First-principles data

* RaZrO3 (space group Pm-3m): r²SCAN with spin–orbit coupling coefficient α of the linear-in-k spin splitting in the conduction band 0.00 eV Å
* K4PaNb3O12 (space group Im-3m): r²SCAN with spin–orbit coupling coefficient α of the linear-in-k spin splitting in the conduction band 0.00 eV Å
* CoHf6Br15 (space group Im-3m): r²SCAN with spin–orbit coupling coefficient α of the linear-in-k spin splitting in the conduction band 0.00 eV Å